{"formula": "a-InGaZnO4 (cooling rate 3 K/ps)", "case": "O atom (bonded to 2 In and 2 Ga; 2.75 Å from the defect) at an O vacancy holding one H (charge +1; as H on metal; the missing O was bonded to 3 In and 1 Zn; nearest metals Zn at 2.0 Å, In at 2.0 Å, In at 2.7 Å, In at 3.1 Å and Ga at 3.3 Å)", "xc": "LAK on r2SCAN geometries", "remark": "such values missed their lab check; a learned potential made the glass", "¹⁷O quadrupolar coupling constant C_Q [MHz]": -1.40}